Calculated properties

Formula; Symmetry; System; Method; Remark; Isotropic hyperfine coupling constant of ¹⁷⁷Hf [MHz]; Axial part (A∥ − A_iso)/2 of the ¹⁷⁷Hf hyperfine tensor [MHz]
o-HfO2; Pca2_1; (Zr(Hf)–Ti(Hf)) defect complex, charge +1, spin 1/2, about C1 symmetry, nucleus: Hf with 7 O at 2.09 to 2.23 Å, 2.14 Å from the atom with the most spin; DD-PBE0 on HSE06 geometries; "hardly checked against measurements for such a metal; a lower, rearranged state exists; the electron may be partly the host's own; the isotropic part lacks core polarization"; -16.8; -0.53
HfZrO4 (hafnium zirconium oxide); Pc; (O(i)–Ta(Hf)) defect complex, polar orthorhombic phase, Hf and Zr in alternate (001) planes, charge -2, spin 1/2, about C1 symmetry, nucleus: Hf with 8 O at 2.10 to 2.59 Å, 3.32 Å from the atom with the most spin; DD-PBE0 on HSE06 geometries; "hardly checked against measurements for such a metal; the isotropic part lacks core polarization"; -6.71; 1.05
HfSiO4; I4_1/amd; (P(Si)–Al(Si)) defect complex, charge +1, spin 1/2, about Cs symmetry, nucleus: Hf with 8 O at 2.06 to 2.29 Å, 2.2 Å from the atom with the most spin; hybrid DFT (HSE06); the isotropic part lacks core polarization; -14.1; -0.82